Q: What does r²SCAN+rVV10 give for C13H15ClN2O4 (space group P-1)?
A: The E above hull is 285 meV/atom, the E_coh is 4.75 eV/atom and the density ρ is 1.54 g/cm³.

Task: estimate the DFT (r2SCAN) result for Ca2Mg5P3N2 (space group I4/mmm).
Answer: bare conduction-electron plasma energy Ep 2.11 eV, minimum unscreened plasma energy over polarizations 1.46 eV, lowest bulk plasmon energy 14.79 eV, percentage of solar radiation absorbed by an opaque slab 74 %, daylight transmittance of a 10 nm film 86 % and hyperbolic window width 0.00 eV

Task: estimate the r²SCAN+rVV10 result for C18H10CuN4O4 (space group P-1).
Answer: E above hull 247 meV/atom, E_coh 5.48 eV/atom and density ρ 1.87 g/cm³

Q: What does r²SCAN+rVV10 give for Y3Se (space group P-6m2)?
A: The resistivity × MFP, worst axis is 106 ×10⁻¹⁶ Ω m².